formula  case  method  remark  result
isolated neutral P–Ge atom pair  lowest-energy electronic state found  scalar-relativistic r2SCAN  -  energy difference ΔE between the second-lowest and lowest electronic configurations found at a separation of 0.25 Å 0.02 eV; energy difference ΔE between the second-lowest and lowest electronic configurations found at a separation of 0.3 Å 0.44 eV; energy difference ΔE between the second-lowest and lowest electronic configurations found at a separation of 0.35 Å 0.97 eV; energy difference ΔE between the second-lowest and lowest electronic configurations found at a separation of 0.4 Å 0.86 eV; energy difference ΔE between the second-lowest and lowest electronic configurations found at a separation of 0.6 Å 0.38 eV; energy difference ΔE between the second-lowest and lowest electronic configurations found at a separation of 1.8 Å 0.77 eV
bare TiN(100) surface relative to an amorphous Si3N4 surface with NH2 and NH densities of 4.3 and 4.3 nm⁻²  initial uptake of bis(cyclopentadienyl)ruthenium after the inhibitor trimethoxy(propyl)silane (100 Pa; a full layer wherever it stays), precursor partial pressure 10 Pa  transition-state theory on rev-vdW-DF2//r2SCAN+rVV10 (no better than guessing on published processes)  this method missed its lab check on sticking probabilities; first steps on ideal surfaces, not a film's selectivity; one patch of a glass that a learned potential made; the limits are for a further step that takes 1 s or no time; the slab has a lower form; this approach missed its lab check on selectivity  log₁₀ of uptake rate on TiN(100) over Si3N4 (lower limit, 150 °C) 11.9; log₁₀ of uptake rate on TiN(100) over Si3N4 (lower limit, 250 °C) 9.8; log₁₀ of uptake rate on TiN(100) over Si3N4 (lower limit, 350 °C) 8.4; upper limit of log10 of the uptake rate on TiN(100) over that on Si3N4 at 150 °C 16.9; upper limit of log10 of the uptake rate on TiN(100) over that on Si3N4 at 250 °C 13.9; upper limit of log10 of the uptake rate on TiN(100) over that on Si3N4 at 350 °C 11.8
gas-phase ion-pair formation e⁻ + MoCp(OH)2 → Mo(OH)2⁺ + Cp⁻ + e⁻  -  B2GP-PLYP-D3(BJ)//ωB97X-D3(BJ)  not checked against measurements; a ground state's spin is unsure  thermodynamic threshold (T = 0 K) 8.78 eV
amorphous In-Ga-Zn-O (In:Ga:Zn = 5:1:3)  O atom (bonded to 4 In at 2.15 to 2.22 Å) (the highest in coupling of 3 such), defect-free, melt-quenched sample 1  HSE06 on r2SCAN geometries  such values missed their lab check; a learned potential made the glass  oxygen-17 quadrupolar coupling C_Q 2.69 MHz